Crystal	Symmetry	Case	Method	Remark	Result
Sr₃CaV₄O₁₂	Cm, #8	-	r2SCAN+U	-	average QTAIM charge of Sr 1.63 e; average QTAIM charge of Ca 1.64 e; average QTAIM charge of V 2.20 e; average QTAIM charge of O -1.28 e
ScCoPtGa	F4̄3m, #216	-	r2SCAN	-	λ_dip (reflectance) 600 nm; reflectivity at the dip wavelength 46 %
CoIr	C2/m, #12	-	r2SCAN	-	unscreened Drude plasma energy 5.43 eV; lowest bare plasma energy over all polarisations 4.66 eV; Q_LSP (−ε′/ε″) at 633 nm 0.20; solar absorptance of an opaque sample 33 %; visible light transmission (VLT) through a 10 nm film 11 %; spectral width of the hyperbolic regime 0.00 eV
Cr₂(NH₃)₆(NH₂)₃I₃	P6₃/mmc, #194	-	r2SCAN	-	Curie–Weiss θ -303 K
KPuGeSe₄	P2₁, #4	-	r2SCAN+rVV10	-	n(K 3p) per atom summed over filled states 6.0; potassium 3p band centre (filled states only, valence band top at zero) -13.99 eV; n(Pu 6d) per atom summed over filled states 1.9; n(Pu 5f) per atom summed over filled states 5.3; plutonium 5f band centre (filled states only, valence band top at zero) -0.72 eV; n(Ge 4s) per atom summed over filled states 1.2
SrSb	P6₃/mmc, #194	-	r2SCAN+rVV10	-	reflectance at a wavelength of 450 nm 41 %; reflectance at a wavelength of 550 nm 40 %; reflectance at a wavelength of 633 nm 32 %; reflectance at a wavelength of 650 nm 33 %
ZrRuSi	P6̄2m, #189	-	r2SCAN	-	ratio of absorption cross-section to particle volume for a small sphere suspended in water at wavelengths of 400 to 700 nm 10 μm²/μm³; ratio of absorption cross-section to particle volume for a small sphere suspended in water at wavelengths of 700 to 1350 nm 4.6 μm²/μm³
CdSO₃	R3̄, #148	-	r2SCAN	-	B/G ratio 3.04; longitudinal elastic wave velocity (v_l) 4.32 km/s; transverse sound velocity 2.07 km/s; average sound velocity 2.32 km/s; Debye temperature 285 K; minimum lattice thermal conductivity 0.80 W/m-K
Rb₂Al₂O(BO₃)₂	P2₁/c, #14	-	r2SCAN	-	shortest B–O distance 1.37 Å; shortest Al–O distance 1.73 Å; shortest Rb–O distance 2.80 Å
C₂₅H₂₄AgN₈O₃P	P1, #1	-	r2SCAN+rVV10	-	electric field gradient (EFG) V_zz at silver nuclei 16.3 ×10²¹ V/m²; EFG asymmetry parameter η at the Ag site 0.70; electric field gradient (EFG) V_zz at phosphorus nuclei -8.92 ×10²¹ V/m²; EFG asymmetry parameter η at the P site 0.02
Y₂GaAlC	P4/mmm, #123	-	r2SCAN	-	ε″ (interband, 3 eV) 12; ε″ (interband, 5 eV) 5.8
NbMnB4	P6/mmm	-	r2SCAN	-	unscreened Drude plasma energy 5.75 eV; lowest bare plasma energy over all polarisations 5.41 eV; lowest plasmon energy 23.70 eV; Q_LSP (−ε′/ε″) at 633 nm 0.05; solar absorptance of an opaque sample 41 %; visible light transmission (VLT) through a 10 nm film 26 %
Ta5Rh4Ir	P4/mmm	193Ir Mössbauer spectrum	r2SCAN	-	Ir Mössbauer shift δ (w.r.t. Ir metal) 0.94 mm/s
BaAu2Si2	I4/mmm	-	r2SCAN	-	average Bader volume of Ba 23.7 Å^3; average Bader volume of Au 23.4 Å^3; average Bader volume of Si 18.0 Å^3
L12 TaRh₃	Pm3̄m, #221	-	r2SCAN	-	electric field gradient (EFG) V_zz at tantalum nuclei 0.00 ×10²¹ V/m²; electric field gradient (EFG) V_zz at rhodium nuclei -3.17 ×10²¹ V/m²; EFG asymmetry parameter η at the Rh site 0.00
Sr₆MnO₈	Fm3̄m, #225	-	r2SCAN+U	-	largest on-site spin moment (sphere-integrated) 2.86 Bohr magnetons
BaHgPaBr₆	P3̄1c, #163	-	HSE06	-	calculated band gap 2.76 eV
Eu₄P₂I₃	P3̄m1, #164	-	r2SCAN+rVV10	-	average QTAIM charge of Eu 1.48 e; average QTAIM charge of P -1.85 e; average QTAIM charge of I -0.73 e
Cs₃KCr₂Br₉	P3̄m1, #164	-	r2SCAN+U+rVV10 shifted to the HSE06 gap	-	index of refraction at 589 nm for light polarized perpendicular to the c-axis 1.93; refractive index along the c axis at 589 nm 1.83
TiTa₂NbB₄	Pmm2, #25	-	r2SCAN	-	Fermi-level DOS including spin-orbit effects 0.23 per eV per atom; spin-orbit-corrected cohesive energy E_coh 7.25 eV atom⁻¹
La₆SeCl₈	R3̄, #148	-	r2SCAN+rVV10	-	Drude plasma energy ħΩ_p 2.96 eV; root mean square (RMS) electron velocity on the Fermi surface 4.19 ×10⁵ m/s; ρλ 25.4 ×10⁻¹⁶ Ω m²; smallest intraband plasma frequency 0.28 eV; plasma frequency along the direction where it is highest 3.62 eV; best-axis ρλ 17.0 ×10⁻¹⁶ Ω m²
Fr₃MnH₅	I4/mcm, #140	-	r2SCAN+rVV10	-	absolute local spin moment on Mn including SOC 3.43 Bohr magnetons
Mg6ZrSn	Amm2	-	r2SCAN	-	volume 22.2 Å³/atom
NiPdZn₂	P4/mmm, #123	-	r2SCAN	-	reflectance at a wavelength of 450 nm 53 %; reflectance at a wavelength of 550 nm 58 %; reflectance at a wavelength of 633 nm 61 %; reflectance at a wavelength of 650 nm 61 %
O3-KCrS₂	-	-	r2SCAN	-	elastic shear modulus 39.3 GPa; E 97.2 GPa; Poisson's ratio 0.24; density 3.16 g/cm3; bulk modulus of elasticity 61.2 GPa; A_U 0.68
MgZnSeS	R3m	-	r2SCAN	-	compression modulus 62 GPa
Fe₃CoAl₄	P4/mmm, #123	-	r2SCAN	-	log-log slope of magnetic moment versus volume 1.51; bulk modulus of elasticity 144 GPa
Cs₂MnSnBr₆	Fm3̄m, #225	-	r2SCAN+U+rVV10	-	n(Sn 5p) per atom summed over filled states 1.5; n(Br 4p) per atom summed over filled states 5.6; bromine 4p band centre (filled states only, valence band top at zero) -2.48 eV
C16H13ClO3S	P-1	-	r2SCAN+rVV10 shifted to the HSE06 gap	-	n (λ = 589 nm, E at 40° to a) 1.69; index of refraction at 50° to the b-axis for a wavelength of 589 nm 1.82; n(589 nm) at 41° from c 2.02
La₂Al₃Sn₃	Pmmm, #47	-	r2SCAN	metallic, and in good metals electrons carry most of the heat	B/G ratio 2.43; longitudinal elastic wave velocity (v_l) 3.91 km/s; transverse sound velocity 2.01 km/s; average sound velocity 2.25 km/s; Debye temperature 230 K; minimum lattice thermal conductivity 0.52 W/m-K
Ca₃AuO	Pm3̄m, #221	-	r2SCAN	-	elastic shear modulus 33.1 GPa; E 84.2 GPa; Poisson's ratio 0.27; density 5.19 g/cm3; bulk modulus of elasticity 61.8 GPa; A_U 0.16
Sr₃CaTc₂N₆	P3̄m1, #164	-	r2SCAN	-	volume 18.6 Å³/atom